[PBEsol ΔSCF on r2SCAN+rVV10 geometries] clean Mo(110) surface, surface Mo atom (bonded to 10 Mo, and to N and Ti of the adsorbate; 0.2 Å above the adsorbate-free surface's top heavy atom) beside intact adsorbed Ti(NMe2)4, coverage 0.89 × 10¹⁴ cm⁻² (remark: its lab check passed, but had no case like this): core-level Mo 3d5/2 binding energy (from the Fermi level, calibrated to one measured line) = 227.72 eV, core-level Mo 3d5/2 binding-energy shift (relative to the substrate's own line) = -0.18 eV